{"formula": "h-lithium manganese borate", "xc": "r2SCAN+U", "nearest neighbours (B–O) [Å]": 1.38, "nearest neighbours (Li–O) [Å]": 1.93, "nearest neighbours (Mn–O) [Å]": 2.08}
{"formula": "antifluorite magnesium silicide", "xc": "r2SCAN", "nearest neighbours (Mg–Si) [Å]": 2.74}
{"formula": "orthorhombic strontium hydroxide (Sr(OH)2)", "sg": "Pnma", "xc": "r2SCAN", "nearest neighbours (O–H) [Å]": 0.96, "nearest neighbours (Sr–O) [Å]": 2.52}
{"formula": "rhombohedral Ca3 Nb1 O6", "sg": "R-3", "xc": "r2SCAN", "nearest neighbours (Nb–O) [Å]": 1.99, "nearest neighbours (Ca–O) [Å]": 2.30}
{"formula": "tetragonal Be1 O2 Zn1", "sg": "I-42d", "xc": "r2SCAN", "nearest neighbours (Be–O) [Å]": 1.66, "nearest neighbours (Zn–O) [Å]": 1.97}
{"formula": "orthorhombic Ba2 La1 O3", "sg": "Immm", "xc": "r2SCAN", "nearest neighbours (La–O) [Å]": 2.49, "nearest neighbours (Ba–O) [Å]": 2.70}
{"formula": "monoclinic strontium pyrovanadate (Sr2V2O7)", "sg": "C2/m", "xc": "r2SCAN", "nearest neighbours (V–O) [Å]": 1.68, "nearest neighbours (Sr–O) [Å]": 2.50}
{"formula": "KSrPuF6", "sg": "P-31c", "xc": "r2SCAN", "nearest neighbours (Pu–F) [Å]": 2.30, "nearest neighbours (Sr–F) [Å]": 2.43, "nearest neighbours (K–F) [Å]": 2.68}